(11-20) hexagonal Zr₅CuSn₃ surface [P6₃/mcm] by r²SCAN → specific surface energy 1.69 J/m^2
(111) monoclinic BaAu₂Bi₂ surface [P2₁/m] by r2SCAN+rVV10 → specific surface energy 0.64 J/m^2
(10-1) monoclinic Ti₆BN₃ surface [P2₁/m] by r²SCAN → specific surface energy 2.30 J/m^2
TmPd2Si [Pnma], (211) surface by r²SCAN → specific surface energy 1.50 J/m^2